Computed values

Q: What does rev-vdW-DF2 give for HfTi2SnS8 [P2/m]?
A: The density of states N(E) averaged over approximately EF ± 0.4 eV is 0.172 states/eV per atom.

Task: estimate the r2SCAN+SOC result for Sc substituting for Zr in ZrZn3 [Pm-3m] (1 in 8).
Answer: density of states N(E) averaged over approximately EF ± 0.4 eV 0.615 states/eV per atom

Q: What does r2SCAN+SOC give for RhPdCuIn [F-43m]?
A: The density of states N(E) averaged over approximately EF ± 0.4 eV is 0.320 states/eV per atom.

Q: What does r2SCAN meta-GGA give for nickel incorporated on the aluminum sublattice (site 1 of 6) in TaNb3Al12 [P2/m] (sublattice concentration 1/24)?
A: The density of states N(E) averaged over approximately EF ± 0.4 eV is 0.299 states/eV per atom, the spin polarisation of the electronic states near the Fermi level is -16.56 %, the total magnetic moment per cell is 1.347 μ_B and the largest local magnetic moment (spin contribution) is 0.747 μ_B.

Task: estimate the GGA-PBEsol result for a neutral Co vacancy (site 2 of 8) in TaNbW2Co12 [Pmm2] (32-atom cell).
Answer: density of states N(E) averaged over approximately EF ± 0.4 eV 0.956 states/eV per atom, spin polarisation of the electronic states near the Fermi level -5.20 %, total magnetic moment per cell 2.719 μ_B and largest local magnetic moment (spin contribution) 0.351 μ_B

Task: estimate the DFT-LDA result for A15 V3Ge.
Answer: density of states N(E) averaged over approximately EF ± 0.4 eV 1.315 states/eV per atom

Task: estimate the v2-sregTM result for Sc3Fe2Cu [P4/mmm] (remark: doubtful: the average over energy may be far from the value at the Fermi level itself, and can even change the other way).
Answer: density of states N(E) averaged over approximately EF ± 0.4 eV 0.858 states/eV per atom

Q: What does GGA-PBEsol give for lead incorporated on the copper sublattice in copper germanium sulfide [Imm2] (sublattice concentration 1/10)?
A: The density of states N(E) averaged over approximately EF ± 0.4 eV is 0.180 states/eV per atom.

Q: What does rSCAN give for LaPd4In2 [I4/mmm]?
A: The density of states N(E) averaged over approximately EF ± 0.4 eV is 0.408 states/eV per atom.

Q: What does HSE06 hybrid DFT give for the (10-10) surface of PtAu [P63/mmc] (12.1 Å film)?
A: The density of states N(E) averaged over approximately EF ± 0.4 eV is 0.498 states/eV per atom.

Task: estimate the TPSS result for SrPdSi3 [Fmm2].
Answer: density of states N(E) averaged over approximately EF ± 0.4 eV 0.318 states/eV per atom

Task: estimate the optB88-vdW result for Rh substituting for Ir (next to 6 Al, 4 Ir, 2 Ru and 2 Ti) in Ti2Ru3Ir3Al4 [Imm2] (1 in 6).
Answer: density of states N(E) averaged over approximately EF ± 0.4 eV 0.271 states/eV per atom

Q: What does GGA-PBEsol give for TiTaWAl [F-43m]?
A: The density of states N(E) averaged over approximately EF ± 0.4 eV is 0.634 states/eV per atom.

Q: What does TM give for aluminum incorporated on the gold sublattice in Nb3AuN [R-3m] (sublattice concentration 1/7)?
A: The density of states N(E) averaged over approximately EF ± 0.4 eV is 0.775 states/eV per atom.

Task: estimate the rev-vdW-DF2 result for Bi substituting for Sn (site 2 of 4) in TaSn4S6Se4 [P3m1] (1 in 12).
Answer: density of states N(E) averaged over approximately EF ± 0.4 eV 0.242 states/eV per atom

Task: estimate the HSE06 hybrid DFT result for Hf2Ta2CN3 [P-3m1].
Answer: density of states N(E) averaged over approximately EF ± 0.4 eV 0.249 states/eV per atom

Q: What does GGA-PBEsol give for Y6Li2Cu10Sn3Ge9 [P2] (two solute atoms far from each other)?
A: The density of states N(E) averaged over approximately EF ± 0.4 eV is 0.323 states/eV per atom and the binding energy Eb of the defect pair (negative for attraction) is -0.022 eV.

Task: estimate the r2SCAN meta-GGA result for a neutral manganese vacancy defect in BaMnIrAs2 [I-4m2] (25-atom host supercell) (remark: not the ground state).
Answer: density of states N(E) averaged over approximately EF ± 0.4 eV 0.579 states/eV per atom, spin polarisation of the electronic states near the Fermi level 19.60 %, total magnetic moment per cell 11.59 μ_B and largest local magnetic moment (spin contribution) 3.542 μ_B

Task: estimate the TASK result for neutral gallium on the antimony site (site 2 of 3) in In3Ga3PSb5 [Pmm2] (24-atom host supercell).
Answer: density of states N(E) averaged over approximately EF ± 0.4 eV 0.232 states/eV per atom

Task: estimate the HSE06 hybrid DFT result for a neutral titanium vacancy defect in Ta2TiC2Si [I4mm] (30-atom host supercell).
Answer: density of states N(E) averaged over approximately EF ± 0.4 eV 0.323 states/eV per atom

Q: What does TASK give for Ta2Mo5C3N4 [P-6m2]?
A: The density of states N(E) averaged over approximately EF ± 0.4 eV is 0.385 states/eV per atom.

Q: What does r2SCAN meta-GGA give for Al3NiPt [P3m1]?
A: The density of states N(E) averaged over approximately EF ± 0.4 eV is 0.218 states/eV per atom and the enthalpy of mixing ΔH_mix from the P-3m1 end members Al3Ni2 and Al3Pt2 is 13.69 meV/atom.

Task: estimate the HSE06 hybrid DFT result for nickel incorporated on the platinum sublattice (4-fold site) in Ba2Pt3CuGe4 [C222] (sublattice concentration 1/9).
Answer: density of states N(E) averaged over approximately EF ± 0.4 eV 0.392 states/eV per atom

Task: estimate the WC result for platinum incorporated on the cobalt sublattice (next to 6 Al and 6 Co) in Co2Cu5Al5 [P3m1] (25% Pt doping).
Answer: density of states N(E) averaged over approximately EF ± 0.4 eV 0.501 states/eV per atom, spin polarisation of the electronic states near the Fermi level -21.88 %, total magnetic moment per cell 2.445 μ_B and largest local magnetic moment (spin contribution) 0.981 μ_B